Calculated properties

GeBrCl [Pnma] | r2SCAN+rVV10 | net magnetic moment μ: 0.00 μ_B/atom
Na2CaPt [Cmcm] | r2SCAN | solar absorptance of a flat surface: 37 % | quasi-static Q_LSPR (−ε1/ε2) at 633 nm: 0.92 | reflectance (633 nm): 60 % | T_vis (daylight, 10 nm thick film): 55 % | variation of reflectance R with polarisation at 633 nm: 26 points | intermediate-to-maximum principal plasma frequency ratio: 0.78
PtPoTe [P-3m1] | r2SCAN+rVV10 | majority-minus-minority spin polarisation of the current: 0.0 %
gamma-TiH [P42/mmc] | r2SCAN | electronic DOS g(EF): 0.43 per eV per atom